1. the aqueous cleavage of the Ge-N bond of GeF3-NHGe(OH)3 (a cluster model of the oxidised surface of a nitride of Ge) by acid hydrolysis with H3O⁺, 3 further explicit waters, etchant at 1 mol/L, associative path: LC-ωPBE-D3(BJ)/SMD//B3LYP-D4 (remark: this method missed its lab check; probably too high, as the hydronium must stay beside the bond) Gibbs energy barrier at 25 °C (largest rise from the reactants or any minimum reached first, even off the path) 55.2 kJ/mol, log10 of the Eyring rate per bond in s⁻¹ (25 °C, 1 mol/L of etchant) 3.1
2. amorphous phase of In-Ga-Zn-O with 2:1:1 cation stoichiometry, O atom (bonded to 2 In, 1 Ga and 1 Zn; 2.54 Å from the defect) at an O vacancy (charge 0; the missing O was bonded to 1 In and 2 Ga; nearest metals In at 1.6 Å, Ga at 1.7 Å, Ga at 2.2 Å, Zn at 3.4 Å and Zn at 3.5 Å): HSE06 on r2SCAN geometries (remark: such values missed their lab check; a learned potential made the glass) quadrupole coupling C_Q of ¹⁷O 2.49 MHz
3. SiO2(101) (α-cristobalite) with a surface hydroxyl density of 4.9 nm⁻² in the form of single silanols, etch step (*O)2(*S)SiF + HF(g) + NH3(g) → (*O)(*S)SiF2 + *OH + NH3(g) (HF breaking the Si-O back bond, with NH3 as the proton's relay; S in place of one of the site's O neighbours), simulation cell with a 1.63 nm² cross-section parallel to the surface: r2SCAN+rVV10 (remark: not checked against measurements) reaction energy (from the separated reactants to the separated products) -0.01 eV, reaction energy (from the separated reactants to the separated products, at the best site found) -0.34 eV
4. β-Si3N4(0001) with NH2 at 6.0 × 10¹⁴ cm⁻² and NH at 6.0 × 10¹⁴ cm⁻², reaction N-H* + AlH3(NEtMe2) → N-AlH2(NEtMe2)* + H2 (first ligand exchange), calculated in a cell of 1.50 square nanometers: transition-state theory on HSE06-D3(BJ)//r2SCAN+rVV10 (remark: r2SCAN+rVV10 missed its lab check on barriers) log10 of the rate constant of crossing the barrier in s⁻¹ (from the adsorbed state, 100 °C) 0.0, log10 of the rate constant of crossing the barrier in s⁻¹ (from the adsorbed state, 200 °C) 2.8, log10 of the rate constant of crossing the barrier in s⁻¹ (from the adsorbed state, 300 °C) 4.6, log10 of the rate constant of crossing the barrier in s⁻¹ (from the adsorbed state, 400 °C) 5.8
5. InGaZnO4 (P2/m, No. 10), Sn–N complex (Sn(Ga)–N(O)), ordered-cation model, O site with local environment Ga×2, Zn×2, mean 2.03 Å, N↑ − N↓ equivalent to 1 μB at q = +3 and 0 μB at q = +2: DFT-HSE06 (remark: one charge is never the lowest (negative U); the pair isn't bound at some charges) mass-weighted displacement ΔQ between the charge states (+3/+2) 3.20 amu^½ Å, largest displacement of an atom between the charge states (+3/+2) 0.25 Å
6. ordered Hf0.5Zr0.5O2 (Pc, No. 7), Sb dopant on a Hf site (Sb(Hf)), net spin moment: 0 μB for charge +1, 1 μB for charge 0: DFT-r2SCAN (remark: one charge is never the lowest (negative U); from an extrapolated curve; such barriers missed their lab check, and real ones can be far lower) classical capture barrier from the configuration-coordinate curves (electron capture at charge +1) 0.04 eV
7. gas-phase dissociative ionization e⁻ + AlMe2(CH2Ph) → AlMe2⁺ + CH2Ph + 2 e⁻: CCSD(T)//ωB97X-D3(BJ) (remark: not checked against measurements) thermochemical threshold energy at 0 K 9.27 eV
8. bare a-Al2O3, etch step CH2F2(g) → CH2F (on 1 Al and 1 O) + F (on 1 Al) (CH2F2 breaking its C-F bond), computational cell spanning 1.11 nm² in the surface plane: r2SCAN+rVV10 (remark: one patch of a glass that a learned potential made; charges from the smooth valence density) total Bader charge of the atoms that came from the gas (at the transition state) -0.16 e, total Bader charge of the atoms that came from the gas (with the products adsorbed) -0.30 e
9. a-GaZnO (Ga:Zn = 1:5), Zn atom (bonded to 4 O; 3.30 Å from the defect) (the higher in shift of 2 such) at an O vacancy holding one H (charge -1; as H on metal; the missing O was bonded to 1 Ga and 3 Zn; nearest metals Ga at 1.6 Å, Zn at 1.7 Å, Zn at 2.1 Å, Zn at 2.2 Å and Zn at 3.0 Å): DFT-r2SCAN (remark: not checked against measurements; a learned potential made the glass; it may ionize in a larger cell; metals trap two of the electrons, and in HSE06 such forms are almost never as stable as charge +1; without the cell's charged background, about 0.2 eV higher per unit of positive charge; with the core hole its sign may differ) initial-state Zn 1s binding-energy shift (relative to its element's mean in the defect-free film) 0.03 eV, initial-state Zn 1s binding-energy shift (relative to the same atom without the defect) -0.05 eV
10. the reaction N2* → 2 N* on Al/Cu-terminated η2-CuAl(001) (axes b < c < a): harmonic transition-state theory on RPBE//rev-vdW-DF2 log10 of the backward rate constant in s⁻¹ (300 °C, per site at unit coverages) -6.6, log10 of the reaction probability per collision from the gas (300 °C) -22.6
11. GaAs, vacancy–C complex (V(Ga)–C(As)), total spin moment of 0 μB in the 0 charge state and 1 μB in the -1 charge state, with a metastable structure in the -1 charge state: DFT-r2SCAN (remark: the same atoms are lower as another defect; the pair isn't bound at some charges; such values missed their lab check) relaxation energy (charge 0, from the geometry of charge -1) 0.36 eV, relaxation energy (charge -1, from the geometry of charge 0) 0.46 eV
12. the fourth transition state in the aqueous cleavage of the Si-Si bond of SiF3-SiH2PH2 (a cluster model of phosphorus-doped silicon) by HF2⁻, 3 further explicit waters, etchant at 1 mol/L, associative path; at this point: 2 H transfers: ωB97M-V/SMD//B3LYP-D4 intrinsic atomic orbital charge on the central Si 2.10 e, intrinsic atomic orbital charge on the leaving Si -0.14 e
13. Si–N bond cleavage in the silicon nitride cluster model Si(NH2)2(OH)-N(SiH3)2 by HF with H3PO4 in aqueous solution, 1 M pre-complexed etchant, +3 explicit H2O, associative route: LC-ωPBE-D3(BJ)/SMD//B3LYP-D4 (remark: this method missed its lab check; the change with temperature is unreliable; probably overstates the barrier, as another protonated group would leave first; ωB97M-V's Si-N barriers are far below those from measured etch rates) log10 of the Eyring rate per bond in s⁻¹ (80 °C, 1 mol/L of preassociated etchant) 5.8, log10 of the Eyring rate per bond in s⁻¹ (160 °C, 1 mol/L of preassociated etchant) 7.3
14. extra magnesium atom in a borosilicate glass with four B to 15 Si atoms, εF = Eg/2, referenced to the VBM: r2SCAN+rVV10 on r2SCAN geometries (remark: not checked against measurements; the glass is a bond-switching model) most stable charge state 2 e
15. monoclinic HfO2 (P21/c, No. 14), Sn–F complex (Sn(Hf)–F(O)), charge 0, spin 1/2, on the O site with 3 Hf at a mean 2.08 Å, about C1 symmetry, nucleus: O with 2 Hf at 2.01 to 2.10 Å and 1 Sn at 2.05 Å, 2.05 Å from the atom with the most spin: r2SCAN on HSE06 geometries (remark: this charge is never the stable one; in a test radical the isotropic part was over 25% off the all-electron value) isotropic ¹⁷O hyperfine coupling a -71.8 MHz, axial ¹⁷O hyperfine coupling b (A∥ = a + 2b) -11.3 MHz
16. loss of one O atom from adsorbed RuOF₄ to the Ru(0001) surface, leaving RuF₄* and O*, at a CH₃ precoverage of 5.9 per nm², slab cell with a surface area of 1.02 nm²: harmonic transition-state theory on rev-vdW-DF2 (remark: this method missed its lab check on clean surfaces' barriers; may be too fast, as any rise to the separated fragments isn't counted) log10 of the forward rate constant in s⁻¹ (200 °C) 11.1, log10 of the forward rate constant in s⁻¹ (300 °C) 11.4, log10 of the forward rate constant in s⁻¹ (400 °C) 11.6
17. adsorbed AlH2F on Al/Ru-terminated RuAl(110): RPBE//rev-vdW-DF2 (remark: the same calculation in rev-vdW-DF2 missed its lab check on binding energies) harmonic free energy of adsorption at 10 Pa (200 °C) -2.08 eV, harmonic free energy of adsorption at 10 Pa (300 °C) -1.84 eV, harmonic free energy of adsorption at 10 Pa (400 °C) -1.60 eV
18. perovskite BaZrO3 supercell of 8 formula units with 1 Ba replaced by La and another 1 by Li, most stable configuration found, stress-free, Pm symmetry: r2SCAN+rVV10 (remark: not checked against measurements) share of O in the valence band edge 0.98, share of Zr in the conduction band edge 0.85, share of O in the conduction band edge 0.07, share of Ba in the conduction band edge 0.05
19. Al2O3/Al0.25Ga0.75N(0001) interface, Al atom (bonded to 1 O at 1.81 Å and 3 N at 1.89 to 1.91 Å; bonded to the added O; 1.7 Å into the Al0.25Ga0.75N from the interface at the N face (000-1) of Al0.25Ga0.75N) at an N dangling bond (backed by two Ga and one Al) with O in place of the N (charge 0; 1.2 Å into the Al0.25Ga0.75N from the interface at the N face (000-1) of Al0.25Ga0.75N) in a stack: HSE06 ΔSCF (remark: atoms' shifts narrowly missed their lab check; one small model of the interface; the glass has partly ordered; the frozen core made Al's shifts 12% off in test molecules) core-level Al 2p binding-energy shift (relative to the same atom without the defect) 0.25 eV
20. breaking of the Ga-N bond in a cluster model of GaN, Ga(NH2)2(NH3)-NHGa(NH2)2(NH3), by HF with H3O⁺ participation in the aqueous phase, pathway with the new ligand coordinating to the metal first, 3 additional explicit waters, preformed etchant complex at 1 mol/L: ωB97M-V/SMD//B3LYP-D4 (remark: this method missed its lab check; the metal has fewer neighbors than in many solids, so may react far more easily than its film; the metal may hold too few waters; ωB97M-V's barriers on metals are below measured ones; forms with a further bridge, which can be much lower, were left out) Gibbs energy barrier at 25 °C (largest rise from the reactants or any minimum reached first) 67.0 kJ/mol, log10 of the Eyring rate per bond in s⁻¹ (25 °C, 1 mol/L of preassociated etchant) 1.0
21. hexagonal La2O3 (P-3m1, No. 164), N–N complex (N(O)–N(O)), charge +3, spin 1/2, on the O site with 4 La at a mean 2.39 Å and the O site with 4 La at a mean 2.39 Å, about Ci symmetry, nucleus: La with 6 O at 2.35 to 3.04 Å and 2 N at 2.58 to 2.61 Å, 2.58 Å from the atom with the most spin, mean of 2 alike: PBEsol on HSE06 geometries net spin on the atom (in its Voronoi cell) 0.050 electrons
22. the reaction SiH4* + F* → SiH3* + HF* on Si-terminated PtSi(011) (axes b < a < c) precovered with 5.1 F per nm², 1.58 nm² cell: harmonic transition-state theory on rev-vdW-DF2 (remark: this method missed its lab check on clean surfaces' barriers; the barrier may be too high, as the path starts above the reactants' lowest state) log10 of the backward rate constant in s⁻¹ (300 °C, per site at unit coverages) -0.2
23. clean InP(110), reaction Sb (adatom) + P (top layer) → Sb (top layer) + P (adatom) (an adatom's exchange into the top layer), 1.47 nm² cell: rev-vdW-DF2//r2SCAN+rVV10 (remark: not checked against measurements) activation barrier 0.89 eV, reverse barrier (from an intermediate) 0.43 eV
24. reaction Ni(CH2CHCH2)(Cp)* → Ni(CH2CHCH)(Cp)* + H* on Ni-terminated δ-Ni2Si(100) (axes b < a < c): rev-vdW-DF2 (remark: this method missed its lab check; an adsorbate's ring lies on the surface, and has nearly left its metal) activation barrier from the adsorbed reactant 0.45 eV